Q: What does r2SCAN give for interstitial O in Sr2ZnO3 (Immm)?
A: The difference in total cell magnetic moment (with minus without one interstitial O atom) is 0.00 Bohr magnetons.

Q: What does r2SCAN give for O in an interstitial position in niobium digermanide (P6222)?
A: The difference in total cell magnetic moment (with minus without one interstitial O atom) is 0.00 Bohr magnetons.

Task: estimate the r2SCAN result for O in an interstitial position in Nb6SbTe (Pm-3).
Answer: difference in total cell magnetic moment (with minus without one interstitial O atom) 0.00 Bohr magnetons

Task: estimate the r2SCAN result for interstitial O in Nb3As (Pm-3n).
Answer: difference in total cell magnetic moment (with minus without one interstitial O atom) 0.00 Bohr magnetons